C49 TiSi2 in Cmcm, (001) surface, 5.3 Å film
functional: PET-OMAD-S (machine-learned potential)
surface energy: 1.94 J/m2

(001) rutile vanadium(IV) oxide surface, thickness t = 4.3 Å
functional: PBE
workfunction: 4.93 eV
measured: VO2 (P21/c): work function = 4.81 eV

HfZr3CN3 in No. 160, neutral N monovacancy (site 1 of 3), calculated in a cell of 32 atoms
functional: PBEsol
average nearest-neighbor outward relaxation at the defect site: 0.052 Å
displacement d_max of the most displaced host atom: 0.056 Å

(001) scheelite-type hafnium germanate surface, thickness t = 10.6 Å
functional: LDA
remark: doubtful: it includes the strain energy of another functional's geometry
surface energy: 1.57 J/m2